First-principles data

At the the study of adsorption in HSE06+D4 (starting from r²SCAN+rVV10's structures) level, the (100) surface of LaAs$_2$P$_3$ (#11) shows a ΔE$_{ads}$ of O (HSE06-D4) of -0.19 eV, a ΔE$_{ads}$ of S (HSE06-D4) of -0.64 eV and a HSE06+D4 adsorption energy difference (O minus S) of 0.443 eV.
According to the study of adsorption in HSE06+D4 (starting from r²SCAN's structures), the (110) surface of W$_4$Mo$_5$ (#139) has a ΔE$_{ads}$ of O (HSE06-D4) of -1.90 eV, a ΔE$_{ads}$ of N (HSE06-D4) of -2.31 eV and a HSE06+D4 adsorption energy difference (N minus O) of -0.41 eV.
At the the study of adsorption in HSE06+D4 (starting from r²SCAN's structures) level, the (010) surface of Y2AuGe (Amm2) shows a ΔE$_{ads}$ of O (HSE06-D4) of -3.191 eV.
According to the study of adsorption in HSE06+D4 (starting from r²SCAN's structures), the (010) surface of Pr$_2$Al$_2$Ge (#63) has a ΔE$_{ads}$ of O (HSE06-D4) of -1.08 eV.
According to the study of adsorption in HSE06+D4 (starting from r²SCAN+rVV10's structures), the (010) surface of Mg$_2$HgTe$_3$ (#9) has a ΔE$_{ads}$ of O (HSE06-D4) of 0.89 eV, a ΔE$_{ads}$ of S (HSE06-D4) of 0.15 eV and a HSE06+D4 adsorption energy difference (O minus S) of 0.742 eV.
According to the study of adsorption in HSE06+D4 (starting from r²SCAN's structures), the (210) surface of WNiSi (Pnma) has a ΔE$_{ads}$ of O (HSE06-D4) of -0.96 eV.
At the the study of adsorption in HSE06+D4 (starting from r²SCAN+rVV10's structures) level, the (110) surface of ordered ZnTe$_{0.5}$S$_{0.5}$ (#122) shows a ΔE$_{ads}$ of O (HSE06-D4) of 1.95 eV, a ΔE$_{ads}$ of S (HSE06-D4) of 0.39 eV and a HSE06+D4 adsorption energy difference (O minus S) of 1.565 eV.
At the the study of adsorption in HSE06+D4 (starting from r²SCAN's structures) level, the (110) surface of Sc$_2$OsPb (#225) shows a ΔE$_{ads}$ of O (HSE06-D4) of -2.644 eV.
At the the study of adsorption in HSE06+D4 (starting from r²SCAN's structures) level, the (021) surface of Y$_3$Ni$_3$Cu (#63) shows a ΔE$_{ads}$ of O (HSE06-D4) of -2.45 eV, a ΔE$_{ads}$ of N (HSE06-D4) of -2.06 eV and a HSE06+D4 adsorption energy difference (N minus O) of 0.39 eV.
According to the study of adsorption in HSE06+D4 (starting from r²SCAN's structures), the (11$\bar{2}$0) surface of Sc$_3$Rh$_4$Ga (#166) has a ΔE$_{ads}$ of O (HSE06-D4) of -1.94 eV.
According to the study of adsorption in HSE06+D4 (starting from r²SCAN+rVV10's structures), the (110) surface of chalcopyrite ZnSiP$_2$ (#122) has a ΔE$_{ads}$ of O (HSE06-D4) of 0.26 eV, a ΔE$_{ads}$ of S (HSE06-D4) of -0.23 eV and a HSE06+D4 adsorption energy difference (O minus S) of 0.487 eV.
At the the study of adsorption in HSE06+D4 (starting from r²SCAN+rVV10's structures) level, the (11-20) surface of ScInTe3 (R3m) shows a ΔE$_{ads}$ of O (HSE06-D4) of 0.12 eV, a ΔE$_{ads}$ of S (HSE06-D4) of -0.72 eV and a HSE06+D4 adsorption energy difference (O minus S) of 0.843 eV.